bare Mo(110), reaction [C6H5N]H* + MoCp2H2 → [C6H5N]MoH(C5H5)2* + H2 (MoCp2H2 = bis(cyclopentadienyl)dihydridomolybdenum) at a full inhibitor layer of aniline (bound by aniline → C6H6N* + ½ H2; 2.6 per nm²), 1.54 nm² cell | optB88-vdW//r²SCAN+rVV10 (remark: not checked against measurements; from a constrained structure, not a true saddle) | apparent barrier (transition state vs. separated reactants) 2.48 eV | activation energy from the adsorbed state 3.33 eV
gaseous CClBrI2⁻, doublet, anion of: bromochlorodiiodomethane | ωB97X-D3(BJ) | zero point energy (ZPE) 0.161 eV | smallest harmonic wavenumber 48 cm^-1 | highest harmonic frequency 752 cm^-1
silicon-I, Cr interstitial defect (Cr_{i}), charge +1, spin 5/2, about Td symmetry, nucleus: Si with 4 Si at 2.35 to 2.42 Å and 1 Cr at 2.75 Å, 2.75 Å from the atom with the most spin, mean of 6 alike | PBEsol on HSE06 geometries | net spin within the atom's Voronoi cell 0.073 electrons
SiMe3(NEt2) adsorbed on amorphous Si3N4 with 4.3 NH2 and 4.3 NH per nm², coverage 0.86 per nm², intact | r²SCAN+rVV10 (remark: one small patch, and a learned potential made the glass; the surface is metastable, as it has a lower form) | Q_Bader(adsorbate), net 0.00 e | VL shift upon adsorption -0.09 eV
gas-phase CO2 fragmenting into CO and atomic oxygen | B2GP-PLYP-D3(BJ)//ωB97X-D3(BJ) (remark: not checked against measurements) | BDE(0 K) 5.48 eV
bare RuAl(110), surface Ru atom (bonded to 6 Al and 4 Ru, and to Cl of the adsorbate; level with the adsorbate-free surface's top heavy atom; one of 3 alike) beside reacted SnCl4 (split into Cl2Sn (on Ru) and 2 × Cl (on Al and Ru)), coverage 1.00 per nm² | PBEsol ΔSCF on r²SCAN+rVV10 geometries (remark: its lab check passed, but had no case like this; other products may be lower) | ΔBE(Ru 3d5/2) vs. the substrate peak -0.01 eV
a-MoO3 with 4.1 OH/nm² (Mo native oxide model), reaction O-H* + MoF6 → O-MoF5* + HF, 1.46 nm² cell, gas at 10 Pa | transition-state theory on optB88-vdW//r²SCAN+rVV10 (remark: r2SCAN+rVV10 missed its lab check on sticking probabilities; a higher saddle may lie on the way; an unconfirmed saddle; an upper limit; from a constrained structure, not a true saddle; one patch of a glass that a learned potential made) | log10 of the net rate per site in s⁻¹ at 150 °C, ignoring competing reactions -9.2 | log10 of the net rate per site in s⁻¹ at 250 °C, ignoring competing reactions -7.5 | log10 of the net rate per site in s⁻¹ at 350 °C, ignoring competing reactions -6.2 | log10 of the net rate per site in s⁻¹ at 450 °C, ignoring competing reactions -5.3
MgAg2Cd (Fm-3m), averaged over orientations, single crystal with fully diffuse surfaces | PBEsol + a Boltzmann size-effect model (remark: not checked against measurements; its bulk resistivity comes from a calculation that missed its lab check) | 295 K resistivity of a 5 nm-thick film 12.6 μΩ·cm | 295 K resistivity of a 10 nm-thick film 8.77 μΩ·cm | 295 K resistivity of a 20 nm-thick film 6.63 μΩ·cm | 295 K resistivity of a 50 nm-thick film 5.26 μΩ·cm
one Sb atom on free-standing monolayer 1H-MoTe2 with one Te vacancy in the upper face, where it lands from above, in a periodic sheet of 62 atoms | HSE06+rVV10 on r²SCAN+rVV10 geometries | highest occupied level relative to vacuum on the atom side -5.34 eV | lowest unoccupied eigenvalue aligned to the electrostatic vacuum potential on the atom's side -4.84 eV
Si-terminated CoSi2(111) slab with adsorbed cyclo[CH(SiI)CHCHCHCH] | r²SCAN+rVV10//rev-vdW-DF2 (remark: the same calculation in rev-vdW-DF2 missed its lab check) | formation energy (gas-phase reference states: HI, SiH4, CH4, H2) 4.40 eV
H-covered InN(0001) with a 2×2 N-adatom reconstruction, reaction H* + H* → H2(g) (recombinative desorption) at an adatom and the nearest rest atom (N-H and In-H), 1.30 nm² cell | HSE06-D3(BJ)//r²SCAN+rVV10 (remark: not checked against measurements) | reaction energy ΔE before by-product desorption, products adsorbed 2.72 eV
hydroxylated (0001) surface of α-Al2O3 at a bridging OH coverage of 15.3 nm⁻², band of the rock of SiH3 bonded to O (mixed with the bend of OH bonded to two Al; the higher in wavenumber of 2 such; one mode per cell) at the reacting site after the step O-H* + SiH3(NSi2H6) → O-SiH3* + disilazane, 1.4 nm² cell | PBEsol (remark: not checked against measurements; the product may have lower forms; rough, from few k-points) | IR band intensity per simulation cell (sum over both field directions parallel to the surface) 370 km/mol